DFT results

chalcopyrite copper thiogallate, Te dopant on a Cu site, 1 in every 8 substituted by DFT (PBEsol) -> theoretical largest gap near EF 0.471 eV, theoretical ε(lowest unoccupied) − ε(highest occupied) 0.058 eV; vs observed: undoped CuGaS2 (chalcopyrite, I-42d): band gap = 2.38 eV (298 K)
layered hexagonal MoMgN2, Y dopant on a Mg site, 1 in every 8 substituted by CAM-B3LYP (remark: doubtful) -> theoretical largest gap near EF 1.343 eV, net spin magnetization integrated over the cell 0.500 μ_B, highest spin moment of any atom 0.119 μ_B
AgBiW2O8 in C2/m, neutral Ag interstitial, 24-atom cell by hybrid DFT (HSE06) -> theoretical largest gap near EF 3.455 eV, theoretical ε(lowest unoccupied) − ε(highest occupied) 0.000 eV
LiK2BO3 in C2 by DSH -> theoretical largest gap near EF 8.213 eV, theoretical ε(lowest unoccupied) − ε(highest occupied) 8.213 eV